DFT results

Task: estimate the r²SCAN result for Al<sub>3</sub>IrHf<sub>2</sub> (R-3m, rhombohedral).
Answer: volume 16.6 Å³/atom

Q: What does r2SCAN + SOC give for K4RhIr3S8 (R-3m)?
A: The valence spin splitting is 0.00 meV, the valence spin splitting coefficient α is 0.00 eV Å, the conduction spin splitting is 0.00 meV and the conduction spin splitting coefficient α is 0.00 eV Å.

Q: What does r²SCAN give for the 57Fe nuclear gamma resonance (NGR) spectrum of Na<sub>2</sub>Mn<sub>2</sub>FeP<sub>3</sub>O<sub>12</sub> (C2, monoclinic)?
A: The isomer shift against α-iron (Fe) is 0.63 mm/s, the quadrupole splitting (Fe) is -0.47 mm/s, the field gradient Vzz (Fe) is -2.75 ×10²¹ V/m², the field gradient's asymmetry (Fe) is 0.40 and the spin moment in atomic sphere (Fe) is 3.88 μB.

Task: estimate the r²SCAN result for CuPdCaAs<sub>2</sub> (I-4m2, tetragonal).
Answer: wavelength (dip in reflectance) 460 nm and reflectance (dip in reflectance) 42 %

Task: estimate the HSE06 result for BiF3 (P63/mmc).
Answer: calculated band gap 6.78 eV

Q: What does r²SCAN give for SnTi<sub>2</sub>N (R3m, rhombohedral)?
A: The reflectance (450 nm) is 49 %, the reflectance (550 nm) is 50 %, the reflectance (633 nm) is 50 % and the reflectance (650 nm) is 50 %.

Task: estimate the r²SCAN result for Y<sub>6</sub>P<sub>2</sub>Se<sub>3</sub>S (C2/m, monoclinic).
Answer: mean Bader basin volume (Y) 15.6 Å³, mean Bader basin volume (P) 30.3 Å³, mean Bader basin volume (Se) 32.0 Å³ and mean Bader basin volume (S) 27.8 Å³

Q: What does r²SCAN give for SrHfP<sub>2</sub>O<sub>8</sub> (P-3, trigonal)?
A: The calculated least direct gap with spin-orbit coupling is 5.28 eV.